DFT results

When neutral interstitial K (Kᵢ) in Ta₂O₅ (Cmmm, no. 65) (28-atom cell, from the pure elements) is calculated with vdW-DF3-opt1 (remark: doubtful: it includes the strain energy of another functional's geometry), the ΔE_f is -1.62 eV.

When Pd replacing Au (PdAu) (next to 5 Au, 1 Cu and 5 In) in Au₆CuIn₃ (R3̄, no. 148) (1 in 24) is calculated with r²SCAN+SOC (remark: doubtful: it includes the strain energy of another functional's geometry), the substitutional energy is -0.49 eV.

We ran N12 on Ti₆N (P3̄1m, no. 162) and found that its density of states within about 0.4 eV of the Fermi energy is 1.084 states/eV per atom.

When a neutral O vacancy (site 1 of 3) in LiMnBO3 (P-6) (36-atom cell) is calculated with r²SCAN (remark: not the ground state), the net spin magnetic moment per cell is 30 μ_B and the largest local magnetic moment (spin contribution) is 4.293 μ_B.

We ran rev-vdW-DF2 on a sheet of MnS2 (P63mc) (4 layers) and found that its magnetic moment per atom is 0.93 Bohr magnetons per atom.

We ran r²SCAN on the PdNi₃ (010) surface (C2/m, no. 12) (7.7 Å film) and found that its calculated E_g is 0.00 eV.

We ran HSE on a neutral vacant Te site (VTe) (site 2 of 2) in Ge₄SeTe₃ (Cm, no. 8) (24-atom cell, from the pure elements) (remark: doubtful: it includes the strain energy of another functional's geometry) and found that its ΔE_f is 1.88 eV.

When a neutral S-on-Se antisite (S_Se) (site 4 of 4) in W₃VS₄Se₄ (Cm, no. 8) (24-atom cell) is calculated with rev-vdW-DF2, the density of states within about 0.4 eV of the Fermi energy is 0.308 states/eV per atom.

When Cd2HgZn3S6 (Pm) is calculated with GGA-PBEsol, the calculated largest E_g near the Fermi energy is 0.898 eV and the calculated gap between the highest occupied and lowest unoccupied levels is 0.898 eV.

When S replacing P (SP) in BaGaP₂O₈ (C2/m, no. 12) (1 in 8) is calculated with HSE (remark: doubtful: the average over energy may be far from the value at the Fermi level itself, and can even change the other way), the density of states within about 0.4 eV of the Fermi energy is 0.397 states/eV per atom.

When the Pd₂Au₂Cu (110) surface (C2/m, no. 12) (14.1 Å film) is calculated with GGA-PBEsol, the density of states within about 0.2 eV of the Fermi energy is 0.545 states/eV per atom.

We ran rVV10 on a nanosheet of FeWO₄Cl (P4/nmm, no. 129) (1 layer) (remark: not the ground state) and found that its CBM effective mass is 1.46 m₀.

We ran HISS on the BeAg₂I₄ (101) surface (I4̄2m, no. 121) (16.7 Å film) and found that its calculated E_g is 4.22 eV.

We ran r²SCAN on Pd₂CuIn₄ (R3̄m, no. 166) and found that its length of lattice vector a is 4.269 Å, its lattice constant c is 27.49 Å, its mass density is 8.446 g cm⁻³, its avg. NN distance r_NN is 2.670 Å and its min. internuclear distance is 2.584 Å.

We ran r²SCAN on Mo₂CrPdN (P4/mmm, no. 123) (remark: doubtful) and found that its atomic volume is 13.2 Å^3/atom.

When a neutral S-on-Sn antisite (SSn) (site 3 of 3) in TiSn₃S₈ (P3m1, no. 156) (48-atom cell, from the pure elements) is calculated with rVV10 (remark: doubtful: the cells may differ in a second way, such as a distortion that only some of them made, so their differences needn't come from the stated change), the ΔE_f is 2.53 eV.

We ran GGA-PBEsol on the Y₆Au₅Sn (010) surface (Cmmm, no. 65) (7.6 Å film) and found that its density of states within about 0.2 eV of the Fermi energy is 0.771 states/eV per atom.

We ran MACE-MPA-0 (machine-learned potential) on a neutral Sc vacancy (site 2 of 3) in Sc5AuAl4 (P4/mmm) (40-atom cell, from the pure elements) and found that its ΔE_f is 1.52 eV.

When the Cs₄BeP₂ (101̄0) surface (R3̄m, no. 166) (8.6 Å film) is calculated with HLE16, the CBM depth below vacuum is 1.47 eV.

We ran MS-PBEl on MnRu₇Si₄ (Cm, no. 8) (close pair) (remark: doubtful: it includes the strain energy of another functional's geometry) and found that its energy change ΔE on forming the pair from isolated defects is -0.085 eV.

We ran r²SCAN on LaNiSnSi (Cmcm, no. 63) and found that its density of states within about 0.2 eV of the Fermi energy is 0.398 states/eV per atom.

We ran HSE on a (110) film of Tl5BiTe4 (about 9 Å thick (on the ordered crystal's own axes), with Ag for the outermost Tl) and found that its calculated E_g is 1.35 eV.

We ran rev-vdW-DF2 on Pb replacing In (PbIn) in chalcopyrite AgInTe₂ (1 in 8) (remark: doubtful) and found that its net spin magnetic moment per cell is 0.407 μ_B and its largest local magnetic moment (spin contribution) is 0.038 μ_B.

When Be replacing Si (BeSi) in beta-MoSi₂ (1 in 18) is calculated with PBEsol+DMFT, the largest local d moment surviving at long times in the paramagnet is 0.103 μ_B and the maximum short-time (τ = 0) d-shell moment is 1.688 μ_B.